Q: What does LAK give for MnInBr3 (space group R3m) (remark: not the ground state)?
A: The conduction-band effective mass is 0.66 m_e.

Task: estimate the DFT-PBEsol result for Ba2PbZrO6 (space group P4/mmm).
Answer: conduction-band effective mass 0.30 m_e

Q: What does DFT (LDA) give for Ge2ZrTiO6 (space group I4mm)?
A: The conduction-band effective mass is 0.44 m_e.

Task: estimate the DFT-r2SCAN result for WSn2SiO8 (space group R3m) (0.5 GPa).
Answer: conduction-band effective mass 0.71 m_e

Q: What does DFT-PBEsol give for Rb2AgI3 (space group P-3m1) (on the lattice of K2AgI3)?
A: The conduction-band effective mass is 0.28 m_e.

Task: estimate the RPBE result for Al3AsSb2 (space group Cm).
Answer: conduction-band effective mass 0.11 m_e

Q: What does r2SCAN+rVV10 give for GaInSSe (space group R3m) (+1.5% uniaxial strain parallel to [11-20])?
A: The conduction-band effective mass is 0.15 m_e.

Q: What does GLLB-SC give for Zn3CdSe4 (space group Cm) (12 GPa)?
A: The conduction-band effective mass is 0.13 m_e.

Task: estimate the DFT-r2SCAN result for CoLiOSe (space group R3m) (3 GPa).
Answer: conduction-band effective mass 2.09 m_e

Q: What does rev-vdW-DF2 give for paraelectric SbSI (space group Pnma)?
A: The conduction-band effective mass is 0.33 m_e.

Task: estimate the DFT-PBEsol result for TiSi3O8 (space group C2/m) (keeping the GeSi3O8 lattice) (remark: doubtful).
Answer: conduction-band effective mass 2.15 m_e

Q: What does DFT-PBE give for cubic perovskite SrCsF3?
A: The conduction-band effective mass is 0.46 m_e.

Task: estimate the PBE+D3 result for CdMgGa4O8 (space group F-43m) (+2% biaxial strain in the (001) plane).
Answer: conduction-band effective mass 0.24 m_e

Task: estimate the rev-vdW-DF2 result for SbAlO3 (space group P4mm) (2 GPa).
Answer: conduction-band effective mass 0.33 m_e

Q: What does DFT (LDA) give for vacancy-ordered double perovskite Cs2TeCl6 (space group Fm-3m) (-1.5% uniaxial strain along [110], other dimensions held) (remark: doubtful)?
A: The conduction-band effective mass is 0.47 m_e.

Q: What does DFT-PBE give for CO2 (space group P6222)?
A: The conduction-band effective mass is 1.25 m_e.